{"formula": "the reaction CpH* → (Cp)* + H* on Si-terminated hexagonal MoSi2(10-11)", "xc": "harmonic transition-state theory on optB88-vdW//rev-vdW-DF2", "remark": "the same calculation in rev-vdW-DF2 missed its lab check on barriers", "log10 of the forward rate constant in s⁻¹ at 200 °C": 4.3, "log10 of the forward rate constant in s⁻¹ at 300 °C": 5.8, "log10 of the forward rate constant in s⁻¹ at 400 °C": 6.9, "log10 kb (s⁻¹ per site, unit coverages) at 300 °C": 6.5, "reactive sticking coefficient at 300 °C (log10)": -1.0}
{"formula": "elementary step RhCl(PF3)* → RhCl* + PF3* over Rh(111) in the presence of 2.0 preadsorbed CN species per nm²", "case": "1.01 nm² cell", "xc": "harmonic transition-state theory on optB88-vdW//rev-vdW-DF2", "remark": "the same calculation in rev-vdW-DF2 missed its lab check on clean surfaces' barriers; the barrier may be too high, as the path starts above the reactants' lowest state", "log10 of the forward rate constant in s⁻¹ at 200 °C": 0.1, "log10 of the forward rate constant in s⁻¹ at 300 °C": 2.3, "log10 of the forward rate constant in s⁻¹ at 400 °C": 4.0, "log10 kb (s⁻¹ per site, unit coverages) at 300 °C": -1.5}
{"formula": "reaction SiIN(CH3)2* → N(CH3)2* + SiI* on Si/Ti-terminated C54-TiSi2(131) (axes a < b < c)", "xc": "harmonic transition-state theory on rev-vdW-DF2", "remark": "this method missed its lab check on barriers; a bond is so stretched that an adsorbate may be little more than its pieces; the barrier may be far too high, as the path may not begin at the reactant's lowest pose", "log10 of the forward rate constant in s⁻¹ at 200 °C": -4.3, "log10 of the forward rate constant in s⁻¹ at 300 °C": -1.0, "log10 of the forward rate constant in s⁻¹ at 400 °C": 1.3}
{"formula": "*NH2N → *NH2 + *N over Ru(0001)", "xc": "harmonic transition-state theory on RPBE//rev-vdW-DF2", "log10 of the forward rate constant in s⁻¹ at 200 °C": 8.9, "log10 of the forward rate constant in s⁻¹ at 300 °C": 9.7, "log10 of the forward rate constant in s⁻¹ at 400 °C": 10.3, "log10 kb (s⁻¹ per site, unit coverages) at 300 °C": -4.4}